DFT results

Formula, Functional, Remark, Thermodynamic threshold energy at 0 K [eV]
the gas-phase dissociative ionization e⁻ + ReCl2 → ReCl⁺ + Cl + 2 e⁻, r2SCAN-D4//ωB97X-D3(BJ), not checked against measurements, 12.43
the gas-phase ion-pair formation e⁻ + LaCl3 → LaCl2⁺ + Cl⁻ + e⁻, ωB97M-V//ωB97X-D3(BJ), not checked against measurements, 7.66
the gas-phase dissociative electron attachment e⁻ + TeOF → TeF⁻ + O, PBE0-D3(BJ)//ωB97X-D3(BJ), not checked against measurements, 1.76
the gas-phase dissociative ionization e⁻ + BH(PH3) → B(PH3)⁺ + H + 2 e⁻, PBE0-D3(BJ)//ωB97X-D3(BJ), not checked against measurements, 11.04